First-principles data

Ni5O8(100) in C2/m, thickness t = 4.5 Å / HSE (remark: not the ground state) / average nearest-neighbour interatomic distance: 1.832 Å / vertical distance between the film's topmost and bottommost nuclei: 3.108 Å / closest atom–atom distance: 1.825 Å
CdO(11-20) in P63/mmc, thickness t = 9.6 Å / HSE / average nearest-neighbour interatomic distance: 2.184 Å / vertical distance between the film's topmost and bottommost nuclei: 7.700 Å / closest atom–atom distance: 2.153 Å
InSbO3 in R-3, sheet, 3 layers / r2SCAN+D3(BJ) / average nearest-neighbour interatomic distance: 2.015 Å / height difference Δz between the highest and lowest atoms: 17.61 Å / average spacing between neighboring layers: 6.697 Å
TiCu4(100) in Pnma, thickness t = 6.7 Å / r²SCAN / average nearest-neighbour interatomic distance: 2.472 Å / vertical distance between the film's topmost and bottommost nuclei: 5.225 Å / closest atom–atom distance: 2.411 Å
ScTiIrNi(110) in F-43m, thickness t = 4.4 Å / r²SCAN / average nearest-neighbour interatomic distance: 2.486 Å / vertical distance between the film's topmost and bottommost nuclei: 2.747 Å / closest atom–atom distance: 2.446 Å
Ca2HgSn(110) in Fm-3m, thickness t = 16.0 Å / r²SCAN / average nearest-neighbour interatomic distance: 3.259 Å / vertical distance between the film's topmost and bottommost nuclei: 13.53 Å / closest atom–atom distance: 3.198 Å
Fe5Ni6Ge in Immm, (001) surface, 10.5 Å film / GGA-PBEsol / average nearest-neighbour interatomic distance: 2.438 Å / vertical distance between the film's topmost and bottommost nuclei: 8.903 Å / closest atom–atom distance: 2.423 Å
TiNi2Cu(100) in Pmmn, thickness t = 8.3 Å / r²SCAN / average nearest-neighbour interatomic distance: 2.460 Å / vertical distance between the film's topmost and bottommost nuclei: 6.324 Å / closest atom–atom distance: 2.441 Å
Mg2YPd4Al(10-10) in R-3m, thickness t = 3.9 Å / r²SCAN / average nearest-neighbour interatomic distance: 2.569 Å / vertical distance between the film's topmost and bottommost nuclei: 3.350 Å / closest atom–atom distance: 2.373 Å
YAg8(101) in I4/mmm, thickness t = 7.6 Å / r²SCAN / average nearest-neighbour interatomic distance: 2.808 Å / vertical distance between the film's topmost and bottommost nuclei: 6.210 Å / closest atom–atom distance: 2.769 Å
LuAgTe2(100) in P-421m, thickness t = 3.4 Å / HSE / average nearest-neighbour interatomic distance: 2.742 Å / vertical distance between the film's topmost and bottommost nuclei: 2.933 Å / closest atom–atom distance: 2.642 Å
MoSSe in Pnnm, sheet, 3 layers / HSE06+D3 / average nearest-neighbour interatomic distance: 2.421 Å / height difference Δz between the highest and lowest atoms: 16.32 Å / average spacing between neighboring layers: 6.457 Å
Be2Hf in P6/mmm, (11-20) surface, 9.4 Å film / r²SCAN / average nearest-neighbour interatomic distance: 2.321 Å / vertical distance between the film's topmost and bottommost nuclei: 7.458 Å / closest atom–atom distance: 2.156 Å
Sr3IrN3(0001) in P63/m, thickness t = 7.9 Å / r²SCAN / average nearest-neighbour interatomic distance: 2.192 Å / vertical distance between the film's topmost and bottommost nuclei: 5.192 Å / closest atom–atom distance: 1.852 Å
In5P4As in R-3m, (11-20) surface, 5.8 Å film / r²SCAN / average nearest-neighbour interatomic distance: 2.699 Å / vertical distance between the film's topmost and bottommost nuclei: 3.979 Å / closest atom–atom distance: 2.676 Å
Cs2LaAgI6(10-10) in P-3m1, thickness t = 14.5 Å / GGA-PBEsol / average nearest-neighbour interatomic distance: 3.209 Å / vertical distance between the film's topmost and bottommost nuclei: 12.27 Å / closest atom–atom distance: 2.915 Å
Bi2CuO4(100) in I4/mmm, thickness t = 9.8 Å / r²SCAN / average nearest-neighbour interatomic distance: 2.092 Å / vertical distance between the film's topmost and bottommost nuclei: 7.753 Å / closest atom–atom distance: 1.823 Å
Hf2Ir(100) in I4/mmm, thickness t = 8.1 Å / r²SCAN / average nearest-neighbour interatomic distance: 2.706 Å / vertical distance between the film's topmost and bottommost nuclei: 6.348 Å / closest atom–atom distance: 2.645 Å
Co2TlSe2(101) in I4/mmm, thickness t = 10.9 Å / GGA-PBEsol / average nearest-neighbour interatomic distance: 2.354 Å / vertical distance between the film's topmost and bottommost nuclei: 10.49 Å / closest atom–atom distance: 2.151 Å
W2Se3Te in P2/m, sheet, 2 layers / r2SCAN+D3(BJ) / average nearest-neighbour interatomic distance: 2.559 Å / height difference Δz between the highest and lowest atoms: 10.24 Å / average spacing between neighboring layers: 6.565 Å
Hf2CN(110) in P4/nmm, thickness t = 6.8 Å / r²SCAN / average nearest-neighbour interatomic distance: 2.214 Å / vertical distance between the film's topmost and bottommost nuclei: 4.744 Å / closest atom–atom distance: 2.153 Å
Sc2PdAu(110) in P4/mmm, thickness t = 9.4 Å / r²SCAN / average nearest-neighbour interatomic distance: 2.768 Å / vertical distance between the film's topmost and bottommost nuclei: 7.115 Å / closest atom–atom distance: 2.665 Å
Fe2Ni7(0001) in P-31m, thickness t = 18.1 Å / r²SCAN / average nearest-neighbour interatomic distance: 2.454 Å / vertical distance between the film's topmost and bottommost nuclei: 16.06 Å / closest atom–atom distance: 2.436 Å
TaMoN in Cm, (010) surface, 7.3 Å film / r²SCAN / average nearest-neighbour interatomic distance: 2.067 Å / vertical distance between the film's topmost and bottommost nuclei: 5.992 Å / closest atom–atom distance: 1.967 Å